Computed values

With DFT-LDA, we obtain for Cu3NbNiPt in R3m, no. 160 (remark: doubtful: it includes the strain energy of another functional's geometry) an alloy formation enthalpy from the F-43m parent compounds NbPtCu4 and NbPtNi4 of -1.125 meV/atom. Calculations on As at the S position in 1T-NbS2 (1 in every 18 substituted) with r2SCAN+D3(BJ) yield an energy of substitution of 1.7 eV. With DFT (PBEsol), we obtain for Pd at the Co position (8-fold site) in Al4Co3Ni2Ru3 in P2/m, no. 10 (doped with 11.1% palladium) an average DOS within approximately ±0.4 eV of the Fermi level of 0.962 states/eV per atom, a spin polarisation of the electronic states near the Fermi level of -8.52 %, a total magnetization of the cell of 5.362 Bohr magnetons and a largest single-site spin moment (m_max) of 0.816 Bohr magnetons. Calculations on Ru at the Co position (next to 4 Mn and 8 Ni) in Co2FeMnNi4 in P4/mmm, no. 123 (1 in every 8 substituted) with r2SCAN meta-GGA (remark: doubtful) yield a total magnetization of the cell of 49.56 Bohr magnetons.